Compound & Case & Method & Remark & +1/0 CTL referenced to the 4H-SiC VBM [eV] & 0/-1 CTL referenced to the 4H-SiC VBM [eV] \\
\hline
O dangling bond (backed by one Si) with added F near the interface of SiO2 on the polar faces of 4H-SiC & 3.3 Å into the amorphous SiO2 from interface 1, the Si face, (0001), of 4H-SiC against SiO2 & HISS & one site in one model; a metastable level in HSE06; a lower structure may be missing; the passivant doesn't stay bonded at the defect; the defect moves or rebonds away from this site; a nearby site is lower; a lower state of another sort isn't counted; its depth differs with its charge; the same calculation in HSE06 missed its lab check & 1.73 & 1.70 \\